Ca2RhHfO6 (space group P21/c) was studied in r2SCAN, where its energy of formation equals -2.75 eV/atom.

Within r2SCAN, Bi$_{2}$Rh$_{2}$TiZr (space group Pm) is found to have an energy of formation of -0.71 eV/atom.

Within r2SCAN+rVV10, PuRbTe$_{2}$ (space group R$\bar{3}$m) is found to have an energy of formation of -1.46 eV/atom.

PuC$_{10}$O$_{2}$N$_{2}$H$_{10}$Cl$_{4}$ (space group P$\bar{1}$) was studied in r2SCAN+rVV10, where its energy of formation equals -0.55 eV/atom.

Within r2SCAN, YRhBi (space group P-62m) is found to have an energy of formation of -0.83 eV/atom.

Within r2SCAN, Au$_{6}$Ag$_{2}$Sb (space group Cmmm) is found to have an energy of formation of 0.05 eV/atom.

Within r2SCAN+U, BaWF5 (space group C2/c) is found to have an energy of formation of -3.20 eV/atom.

AuPt$_{4}$Sr$_{2}$As$_{3}$ (space group P$\bar{4}$m2) was studied in r2SCAN, where its energy of formation equals -0.74 eV/atom.

Within r2SCAN, In$_{3}$AuPt$_{2}$Sc$_{3}$ (space group P$\bar{6}$2m) is found to have an energy of formation of -0.94 eV/atom.

Within r2SCAN+rVV10, HfPaNa$_{2}$Te$_{4}$ (space group P2/m) is found to have an energy of formation of -1.01 eV/atom.

Sc3In2Se6 (space group C2/m) was studied in r2SCAN+rVV10, where its energy of formation equals -1.46 eV/atom.

Al$_{3}$AuBa (space group Cmcm) was studied in r2SCAN, where its energy of formation equals -0.50 eV/atom.

Al$_{3}$Pt$_{5}$La$_{2}$ (space group Ibam) was studied in r2SCAN, where its energy of formation equals -1.15 eV/atom.

Within r2SCAN, Ru$_{5}$Ta$_{2}$Ge (space group Pbam) is found to have an energy of formation of -0.40 eV/atom.

CrCuNaTe$_{3}$ (space group P2$_{1}$/m) was studied in r2SCAN+rVV10, where its energy of formation equals -0.50 eV/atom.

Ag$_{2}$PtSc$_{3}$ (space group P4/mmm) was studied in r2SCAN, where its energy of formation equals -0.63 eV/atom.